An In atom (neighbours O at 2.05, 2.10, 2.14, 2.16 and 2.58 Å; nearest metal Zn at 3.07 Å; 2.85 Å from the defect) at an O vacancy holding two H (charge +1; as one H on metal and a hydroxyl; the missing O was bonded to 1 In, 1 Ga and 1 Zn; nearest metals Ga at 1.7 Å, Zn at 2.0 Å, Zn at 2.9 Å, In at 3.0 Å and In at 3.6 Å) in a-InGaZnO4 (low density, 5.24 g/cc) was studied in HSE06 on r²SCAN geometries (remark: not checked against measurements; a learned potential made the glass; this method's Ga and In couplings were 30 to 70% too small in two measured radicals; the isotropic part lacks core polarization), where its isotropic ¹¹⁵In HFCC equals 307 MHz, its ¹¹⁵In hyperfine interaction along the principal axis of weakest coupling equals 305 MHz, its ¹¹⁵In HFCC (intermediate-magnitude principal component) equals 305 MHz and its principal value of A(¹¹⁵In) with the largest magnitude equals 311 MHz.